According to r2SCAN meta-GGA, an O atom (bonded to 4 In; 3.63 Å from the defect) at an O vacancy holding two H (charge +2; as one H on metal and a hydroxyl; the missing O was bonded to 4 In; nearest metals In at 1.9 Å, In at 2.4 Å, In at 2.5 Å, In at 2.9 Å and Zn at 3.5 Å) in amorphous indium-zinc oxide (2:1 In:Zn) (remark: not checked against measurements; a learned potential made the glass; without the cell's charged background, about 0.2 eV higher per unit of positive charge; with the core hole its sign may differ) has an initial-state O 1s binding energy relative to the average for oxygen in the defect-free film of -0.27 eV and a ΔEB(O 1s, initial state) with respect to the same site in the defect-free cell of 0.10 eV. According to r2SCAN meta-GGA, an O atom (bonded to 1 In and 2 Ga; 2.99 Å from the defect) at interstitial H (charge -1; as H on metal; nearest metals Ga at 1.7 Å, Zn at 1.7 Å, Ga at 2.5 Å, In at 3.5 Å and In at 3.6 Å) in amorphous multicomponent oxide with In, Ga and Zn cations in a mole ratio of 2:3:1 (remark: not checked against measurements; a learned potential made the glass; usually not the lowest form at this charge; includes a lasting rearrangement of the glass; without the cell's charged background, about 0.2 eV higher per unit of positive charge; with the core hole its sign may differ) has an initial-state O 1s binding energy relative to the average for oxygen in the defect-free film of -0.20 eV and a ΔEB(O 1s, initial state) with respect to the same site in the defect-free cell of 0.05 eV. At the r2SCAN meta-GGA level, an O atom (bonded to 1 In and 2 Ga; 3.64 Å from the defect) at interstitial H (charge -1; as H on metal; nearest metals In at 1.8 Å, In at 2.0 Å, Ga at 2.4 Å, Ga at 3.3 Å and Ga at 3.6 Å) in amorphous indium-gallium oxide (2:1 In:Ga) (remark: not checked against measurements; a learned potential made the glass; usually not the lowest form at this charge; without the cell's charged background, about 0.2 eV higher per unit of positive charge; with the core hole its sign may differ) shows an initial-state O 1s binding energy relative to the average for oxygen in the defect-free film of -0.05 eV and a ΔEB(O 1s, initial state) with respect to the same site in the defect-free cell of 0.08 eV. At the r2SCAN meta-GGA level, an O atom (bonded to 1 In and 3 Zn; 2.62 Å from the defect) at interstitial H (charge -1; as H on metal; nearest metals Zn at 1.6 Å, In at 1.9 Å, In at 2.3 Å, Zn at 3.0 Å and Zn at 3.5 Å) in amorphous In-Ga-Zn oxide (In:Ga:Zn = 3:1:1) (remark: not checked against measurements; a learned potential made the glass; usually not the lowest form at this charge; without the cell's charged background, about 0.2 eV higher per unit of positive charge; with the core hole its sign may differ) shows an initial-state O 1s binding energy relative to the average for oxygen in the defect-free film of 0.34 eV and a ΔEB(O 1s, initial state) with respect to the same site in the defect-free cell of -0.21 eV. According to r2SCAN meta-GGA, an O atom (bonded to 1 In and 2 Ga; 2.95 Å from the defect) at an O vacancy holding one H (charge -1; as H on metal; the missing O was bonded to 1 In and 2 Ga; nearest metals Ga at 1.7 Å, Ga at 1.9 Å, In at 2.2 Å, In at 3.2 Å and Ga at 3.5 Å) in amorphous indium-gallium oxide (1:2 In:Ga) (remark: not checked against measurements; a learned potential made the glass; the structure isn't a minimum in HSE06; metals trap two of the electrons, and in HSE06 such forms are almost never as stable as charge +1; without the cell's charged background, about 0.2 eV higher per unit of positive charge; with the core hole its sign may differ) has an initial-state O 1s binding energy relative to the average for oxygen in the defect-free film of 0.19 eV and a ΔEB(O 1s, initial state) with respect to the same site in the defect-free cell of -0.01 eV. According to r2SCAN meta-GGA, an O atom (bonded to 4 Zn; 3.36 Å from the defect) at an O vacancy (charge +2; the missing O was bonded to 2 In and 2 Zn; nearest metals Zn at 2.0 Å, In at 2.4 Å, Zn at 2.6 Å, In at 2.9 Å and Zn at 3.3 Å) in amorphous indium-zinc oxide (1:5 In:Zn) (remark: not checked against measurements; a learned potential made the glass; without the cell's charged background, about 0.2 eV higher per unit of positive charge; with the core hole its sign may differ) has an initial-state O 1s binding energy relative to the average for oxygen in the defect-free film of 0.36 eV and a ΔEB(O 1s, initial state) with respect to the same site in the defect-free cell of 0.37 eV. At the r2SCAN meta-GGA level, an O atom (bonded to 2 In and 2 Zn; to 3 In and 1 Zn without the defect; 3.83 Å from the defect) at an O vacancy holding one H (charge -1; as H on metal; the missing O was bonded to 2 In and 1 Zn; nearest metals Zn at 1.9 Å, In at 2.1 Å, In at 2.2 Å, Zn at 2.6 Å and Zn at 2.9 Å) in amorphous indium-zinc oxide (1:3 In:Zn) (remark: not checked against measurements; a learned potential made the glass; it may ionize in a larger cell; metals trap two of the electrons, and in HSE06 such forms are almost never as stable as charge +1; without the cell's charged background, about 0.2 eV higher per unit of positive charge; with the core hole its sign may differ) shows an initial-state O 1s binding energy relative to the average for oxygen in the defect-free film of -0.55 eV and a ΔEB(O 1s, initial state) with respect to the same site in the defect-free cell of -0.30 eV. According to r2SCAN meta-GGA, an O atom (bonded to 2 In and 1 Ga; 3.90 Å from the defect) at interstitial H (charge +1; as a hydroxyl; nearest metals Ga at 2.5 Å, Zn at 2.5 Å, Zn at 2.6 Å, In at 2.8 Å and Ga at 3.0 Å) in amorphous multicomponent oxide with In, Ga and Zn cations in a mole ratio of 1:2:1 (remark: not checked against measurements; a learned potential made the glass; without the cell's charged background, about 0.2 eV higher per unit of positive charge; with the core hole its sign may differ) has an initial-state O 1s binding energy relative to the average for oxygen in the defect-free film of 0.00 eV and a ΔEB(O 1s, initial state) with respect to the same site in the defect-free cell of 0.03 eV. At the r2SCAN meta-GGA level, an O atom (bonded to 3 Ga; 3.00 Å from the defect) at an O vacancy with one H 3.9 Å away (charge +1; as H on metal; the missing O was bonded to 3 Ga; the metals nearest to the vacant site are Ga at 1.8 Å, Ga at 2.1 Å, Ga at 2.4 Å, Ga at 2.9 Å and Ga at 3.2 Å) in amorphous gallium-zinc oxide (5:1 Ga:Zn) (remark: not checked against measurements; a learned potential made the glass; without the cell's charged background, about 0.2 eV higher per unit of positive charge; with the core hole its sign may differ) shows an initial-state O 1s binding energy relative to the average for oxygen in the defect-free film of 0.33 eV and a ΔEB(O 1s, initial state) with respect to the same site in the defect-free cell of 0.18 eV. At the r2SCAN meta-GGA level, an O atom (bonded to 4 In; 3.10 Å from the defect) at interstitial H (charge -1; as H on metal; nearest metals In at 1.7 Å, In at 2.0 Å, In at 3.1 Å, In at 3.5 Å and Ga at 3.7 Å) in amorphous In-Ga-Zn oxide (In:Ga:Zn = 10:1:1) (remark: not checked against measurements; a learned potential made the glass; usually not the lowest form at this charge; without the cell's charged background, about 0.2 eV higher per unit of positive charge; with the core hole its sign may differ) shows an initial-state O 1s binding energy relative to the average for oxygen in the defect-free film of 0.21 eV and a ΔEB(O 1s, initial state) with respect to the same site in the defect-free cell of -0.27 eV. At the r2SCAN meta-GGA level, an O atom (bonded to 4 In; 2.87 Å from the defect) at interstitial H (charge +1; as a hydroxyl; nearest metals In at 2.6 Å, In at 2.6 Å, In at 2.6 Å, In at 2.8 Å and In at 3.2 Å) in amorphous indium-gallium oxide (3:1 In:Ga) (remark: not checked against measurements; a learned potential made the glass; includes a lasting rearrangement of the glass; without the cell's charged background, about 0.2 eV higher per unit of positive charge; with the core hole its sign may differ) shows an initial-state O 1s binding energy relative to the average for oxygen in the defect-free film of 0.29 eV and a ΔEB(O 1s, initial state) with respect to the same site in the defect-free cell of 0.24 eV. According to r2SCAN meta-GGA, an O atom (bonded to 4 Zn; 2.82 Å from the defect) at interstitial H (charge -1; as H on metal; nearest metals Zn at 1.6 Å, Zn at 1.8 Å, Zn at 3.0 Å, Zn at 3.0 Å and Zn at 3.2 Å) in amorphous gallium-zinc oxide (1:5 Ga:Zn) (remark: not checked against measurements; a learned potential made the glass; usually not the lowest form at this charge; without the cell's charged background, about 0.2 eV higher per unit of positive charge; with the core hole its sign may differ) has an initial-state O 1s binding energy relative to the average for oxygen in the defect-free film of 0.05 eV and a ΔEB(O 1s, initial state) with respect to the same site in the defect-free cell of -0.28 eV. According to r2SCAN meta-GGA, an O atom (bonded to 3 Ga; 2.96 Å from the defect) at an O vacancy holding one H (charge -1; as H on metal; the missing O was bonded to 3 Ga; nearest metals Ga at 1.5 Å, Ga at 1.7 Å, Ga at 2.0 Å, Ga at 3.1 Å and Ga at 3.3 Å) in amorphous Ga2O3 (a-Ga2O3) (remark: not checked against measurements; a learned potential made the glass; metals trap two of the electrons; without the cell's charged background, about 0.2 eV higher per unit of positive charge; with the core hole its sign may differ) has an initial-state O 1s binding energy relative to the average for oxygen in the defect-free film of -0.82 eV and a ΔEB(O 1s, initial state) with respect to the same site in the defect-free cell of -0.38 eV. At the r2SCAN meta-GGA level, an O atom (bonded to 1 Ga and 3 Zn; 3.88 Å from the defect) at interstitial H (charge -1; as H on metal; nearest metals Zn at 1.6 Å, Zn at 1.9 Å, In at 2.0 Å, Zn at 2.2 Å and In at 3.4 Å) in amorphous multicomponent oxide with In, Ga and Zn cations in a mole ratio of 5:1:6 (remark: not checked against measurements; a learned potential made the glass; usually not the lowest form at this charge; without the cell's charged background, about 0.2 eV higher per unit of positive charge; with the core hole its sign may differ) shows an initial-state O 1s binding energy relative to the average for oxygen in the defect-free film of 0.56 eV and a ΔEB(O 1s, initial state) with respect to the same site in the defect-free cell of 0.02 eV. According to r2SCAN meta-GGA, an O atom (bonded to 1 In and 2 Ga; to 3 Ga without the defect; 3.99 Å from the defect) at interstitial H (charge -1; as a hydroxyl; nearest metals Ga at 2.6 Å, Ga at 2.6 Å, Ga at 2.7 Å, Ga at 2.8 Å and Ga at 3.0 Å) in amorphous indium-gallium oxide (1:5 In:Ga) (remark: not checked against measurements; a learned potential made the glass; metals trap two of the electrons, and in HSE06 such forms are almost never as stable as charge +1; includes a lasting rearrangement of the glass; without the cell's charged background, about 0.2 eV higher per unit of positive charge; with the core hole its sign may differ) has an initial-state O 1s binding energy relative to the average for oxygen in the defect-free film of -0.83 eV and a ΔEB(O 1s, initial state) with respect to the same site in the defect-free cell of -1.25 eV. At the r2SCAN meta-GGA level, an O atom (bonded to 2 Ga and 1 Zn; 2.62 Å from the defect) at an O vacancy holding one H (charge +1; as H on metal; the missing O was bonded to 2 Ga and 1 Zn; nearest metals Ga at 1.6 Å, Zn at 2.4 Å, Ga at 2.4 Å, Ga at 3.1 Å and Ga at 3.1 Å) in amorphous gallium-zinc oxide (2:1 Ga:Zn) (remark: not checked against measurements; a learned potential made the glass; without the cell's charged background, about 0.2 eV higher per unit of positive charge; with the core hole its sign may differ) shows an initial-state O 1s binding energy relative to the average for oxygen in the defect-free film of -0.21 eV and a ΔEB(O 1s, initial state) with respect to the same site in the defect-free cell of 0.04 eV. According to r2SCAN meta-GGA, an O atom (bonded to 1 In, 1 Ga and 1 Zn; 3.99 Å from the defect) at an O vacancy holding one H (charge -1; as H on metal; the missing O was bonded to 2 In, 1 Ga and 1 Zn; nearest metals In at 1.8 Å, Zn at 1.9 Å, Ga at 2.3 Å, In at 2.6 Å and Zn at 3.0 Å) in amorphous InGaZnO4 (a-InGaZnO4) (remark: not checked against measurements; a learned potential made the glass; it may ionize in a larger cell; metals trap two of the electrons, and in HSE06 such forms are almost never as stable as charge +1; without the cell's charged background, about 0.2 eV higher per unit of positive charge; with the core hole its sign may differ) has an initial-state O 1s binding energy relative to the average for oxygen in the defect-free film of -0.63 eV and a ΔEB(O 1s, initial state) with respect to the same site in the defect-free cell of -0.05 eV. At the r2SCAN meta-GGA level, an O atom (bonded to 2 In and 2 Zn; 2.99 Å from the defect) at an O vacancy with one H 3.0 Å away (charge -1; as H on metal; the missing O was bonded to 1 Ga and 2 Zn; the metals nearest to the vacant site are Ga at 1.6 Å, Zn at 1.7 Å, Zn at 2.0 Å, Zn at 3.0 Å and Zn at 3.2 Å) in amorphous multicomponent oxide with In, Ga and Zn cations in a mole ratio of 5:1:3 (remark: not checked against measurements; a learned potential made the glass; it may ionize in a larger cell; metals trap two of the electrons, and in HSE06 such forms are almost never as stable as charge +1; without the cell's charged background, about 0.2 eV higher per unit of positive charge; with the core hole its sign may differ) shows an initial-state O 1s binding energy relative to the average for oxygen in the defect-free film of 0.16 eV and a ΔEB(O 1s, initial state) with respect to the same site in the defect-free cell of -0.09 eV. At the r2SCAN meta-GGA level, an O atom (bonded to 1 In and 2 Ga; 2.38 Å from the defect) at interstitial H (charge -1; as a hydroxyl; nearest metals In at 2.6 Å, Ga at 2.6 Å, In at 2.6 Å, In at 2.6 Å and Ga at 2.9 Å) in amorphous multicomponent oxide with In, Ga and Zn cations in a mole ratio of 3:2:1 (remark: not checked against measurements; a learned potential made the glass; it may ionize in a larger cell; metals trap two of the electrons, and in HSE06 such forms are almost never as stable as charge +1; without the cell's charged background, about 0.2 eV higher per unit of positive charge; with the core hole its sign may differ) shows an initial-state O 1s binding energy relative to the average for oxygen in the defect-free film of 0.53 eV and a ΔEB(O 1s, initial state) with respect to the same site in the defect-free cell of 0.03 eV. According to r2SCAN meta-GGA, an O atom (bonded to 1 In and 2 Zn; to 1 In and 3 Zn without the defect; 2.19 Å from the defect) at an O vacancy (charge 0; the missing O was bonded to 1 In and 3 Zn; nearest metals Zn at 1.7 Å, Zn at 1.8 Å, In at 2.2 Å, Zn at 2.7 Å and In at 3.0 Å) in amorphous indium-zinc oxide (1:2 In:Zn) (remark: not checked against measurements; a learned potential made the glass; it may ionize in a larger cell; includes a lasting rearrangement of the glass; with the core hole its sign may differ) has an initial-state O 1s binding energy relative to the average for oxygen in the defect-free film of -0.15 eV and a ΔEB(O 1s, initial state) with respect to the same site in the defect-free cell of -0.02 eV. At the r2SCAN meta-GGA level, an O atom (bonded to 1 In, 1 Ga and 2 Zn; 2.88 Å from the defect) at interstitial H (charge +1; as a hydroxyl; nearest metals Ga at 2.3 Å, Ga at 2.4 Å, Zn at 2.5 Å, Zn at 2.9 Å and Ga at 3.1 Å) in amorphous multicomponent oxide with In, Ga and Zn cations in a mole ratio of 1:3:2 (remark: not checked against measurements; a learned potential made the glass; includes a lasting rearrangement of the glass; without the cell's charged background, about 0.2 eV higher per unit of positive charge; with the core hole its sign may differ) shows an initial-state O 1s binding energy relative to the average for oxygen in the defect-free film of -0.10 eV and a ΔEB(O 1s, initial state) with respect to the same site in the defect-free cell of -0.04 eV. According to r2SCAN meta-GGA, an O atom (bonded to 1 In, 1 Ga and 2 Zn; 3.32 Å from the defect) at an O vacancy (charge +2; the missing O was bonded to 1 In and 3 Zn; nearest metals Zn at 2.2 Å, Zn at 2.2 Å, Zn at 2.3 Å, In at 2.4 Å and Zn at 3.0 Å) in amorphous In-Ga-Zn oxide (In:Ga:Zn = 1:3:6) (remark: not checked against measurements; a learned potential made the glass; includes a lasting rearrangement of the glass; without the cell's charged background, about 0.2 eV higher per unit of positive charge; with the core hole its sign may differ) has an initial-state O 1s binding energy relative to the average for oxygen in the defect-free film of 0.51 eV and a ΔEB(O 1s, initial state) with respect to the same site in the defect-free cell of -0.06 eV. At the r2SCAN meta-GGA level, an O atom (bonded to 1 In, 1 Ga and 1 Zn; 3.89 Å from the defect) at an O vacancy (charge +2; the missing O was bonded to 1 In and 2 Ga; nearest metals Ga at 2.1 Å, In at 2.1 Å, Ga at 2.6 Å, Ga at 3.0 Å and In at 3.5 Å) in amorphous multicomponent oxide with In, Ga and Zn cations in a mole ratio of 1:4:1 (remark: not checked against measurements; a learned potential made the glass; without the cell's charged background, about 0.2 eV higher per unit of positive charge; with the core hole its sign may differ) shows an initial-state O 1s binding energy relative to the average for oxygen in the defect-free film of -0.31 eV and a ΔEB(O 1s, initial state) with respect to the same site in the defect-free cell of 0.19 eV. According to r2SCAN meta-GGA, an O atom (of a hydroxyl; neighbours Zn at 2.17 Å (which has 5 O), In at 2.19 Å (5 O), In at 2.34 Å (6 O); H at 0.969 Å; 0.97 Å from the defect) at interstitial H (charge +1; as a hydroxyl; nearest metals Zn at 2.5 Å, In at 2.6 Å, In at 2.6 Å, In at 3.0 Å and Zn at 3.2 Å) in amorphous indium-zinc oxide (5:1 In:Zn) (remark: not checked against measurements; a learned potential made the glass; without the cell's charged background, about 0.2 eV higher per unit of positive charge; with the core hole its sign may differ) has an initial-state O 1s binding energy relative to the average for oxygen in the defect-free film of 1.32 eV and a ΔEB(O 1s, initial state) with respect to the same site in the defect-free cell of 1.84 eV.